compound  symmetry  system  functional  remark  E_surf [J/m2]
tetragonal HfPd₂Cu(100) surface  I4/mmm  5.9-Å-thick slab  HISS+SOC  doubtful: it includes the strain energy of another functional's geometry  2.1
TiAl2  Pmmn  (010) surface, 9.4 Å film  GGA-PBEsol  -  1.7
orthorhombic In₂PAs(100) surface  Pca2₁  10.9-Å-thick slab  r²SCAN  -  0.5
tetragonal BaIr₄In₆(001) surface  I-42m  9.9-Å-thick slab  GGA-PBEsol  -  1.3
La3Cu  Pnma  (100) surface, 7.0 Å film  WC  doubtful: it includes the strain energy of another functional's geometry  1.1
trigonal Rb₂AgRhCl₆(11-20) surface  P-3m1  10.4-Å-thick slab  HISS  doubtful: it includes the strain energy of another functional's geometry  0.1
La2Co2Ge2N  C2/m  (010) surface, 3.9 Å film  r²SCAN  -  1.4
tetragonal Zr₄NiGa(100) surface  I422  13.3-Å-thick slab  r2SCAN+rVV10  -  2.2
tetragonal HfTa₄C₅(001) surface  I4/m  6.7-Å-thick slab  PET-OMAD-S (machine-learned potential)  -  1.7
tetragonal Ta₄Al₅(110) surface  I4/mmm  12.5-Å-thick slab  HSE  doubtful: it includes the strain energy of another functional's geometry  2.6
tetragonal Cs₃H₂F(110) surface  I4/mmm  12.2-Å-thick slab  WC  doubtful: it includes the strain energy of another functional's geometry  0.1
trigonal HgSnS(11-20) surface  P3m1  7.9-Å-thick slab  r²SCAN  doubtful: the reference from which the result counts may be unsound  0.1
theta-CuGa₂(001) surface  P4/mmm  17.3-Å-thick slab  HSE  doubtful: it includes the strain energy of another functional's geometry  1.0
monoclinic Mg₆InGa₅(010) surface  C2/m  12.9-Å-thick slab  HSEsol  doubtful: it includes the strain energy of another functional's geometry  0.8
monoclinic RbSbO₂(001) surface  C2/c  9.3-Å-thick slab  BEEF-vdW  doubtful: it includes the strain energy of another functional's geometry  0.3
hexagonal Mg₃YZn₃(0001) surface  P6₃/m  4.5-Å-thick slab  r2SCAN+D3(BJ)-ATM  -  1.1
tetragonal Mg₂Pt(101) surface  I4/mcm  6.3-Å-thick slab  HSE  doubtful: it includes the strain energy of another functional's geometry  1.2
tetragonal VIr₂(101) surface  I4₁/amd  7.4-Å-thick slab  r²SCAN  doubtful: it includes the strain energy of another functional's geometry  3.3
CaMgCu  P4/nmm  (100) surface, 12.7 Å film  GGA-PBEsol  -  0.8
tetragonal MnFe₃(100) surface  I4/mmm  5.1-Å-thick slab  GGA-PBEsol  doubtful  3.6
monoclinic Rb₂CaZn₂S₄(010) surface  C2/m  4.0-Å-thick slab  PET-OMat-S (machine-learned potential)  -  0.3
tetragonal MgHfZrPd(110) surface  P4mm  6.9-Å-thick slab  HISS  doubtful: it includes the strain energy of another functional's geometry  1.7
MgNi4As2  P42/mnm  (001) surface, 9.1 Å film  SevenNet-l3i5 (machine-learned potential)  -  1.2
pyrite-type ZnO₂(001) surface  -  7.3-Å-thick slab  MACE-MPA-0 (machine-learned potential)  -  0.5
tetragonal Pd₇CuAs₂(100) surface  I4/mmm  4.0-Å-thick slab  HSE  doubtful: it includes the strain energy of another functional's geometry  1.1
NiWO4  P2/c  (110) surface, 10.6 Å film  LDA+U  not the ground state; doubtful: it includes the strain energy of another functional's geometry  1.3
tetragonal Y₂Pt₂Bi(100) surface  P4/mbm  15.8-Å-thick slab  LDA  doubtful: it includes the strain energy of another functional's geometry  1.4
hexagonal BaCu₂Si(10-10) surface  P6₃/mmc  10.7-Å-thick slab  optB88-vdW  doubtful: it includes the strain energy of another functional's geometry  1.1
tetragonal BaRuZnP(100) surface  P4/nmm  5.9-Å-thick slab  r2SCAN+SOC  doubtful: it includes the strain energy of another functional's geometry  0.9
tetragonal Zr₅RhZn₄(110) surface  P4/mmm  7.0-Å-thick slab  r²SCAN  -  1.8
Y2Rh2Zn  C2/c  (100) surface, 14.3 Å film  PET-OMat-S (machine-learned potential)  -  1.2
monoclinic K₂Cd₃SnP₄(010) surface  Cm  4.3-Å-thick slab  BEEF-vdW  doubtful: it includes the strain energy of another functional's geometry  0.4